Calculated properties

[transition-state theory on PBEsol with r²SCAN+rVV10's prefactor] a single Ru adatom on W(110) with Zn in a quarter of its top layer (remark: not checked against measurements; the added element's arrangement is assumed): jump rate per path along the easiest diffusion direction at 25 °C = 1.4e-13 s⁻¹, jump rate per path along the easiest diffusion direction at 100 °C = 1.6e-08 s⁻¹, jump rate per path along the easiest diffusion direction at 250 °C = 0.0097 s⁻¹, jump rate per path along the easiest diffusion direction at 400 °C = 15 s⁻¹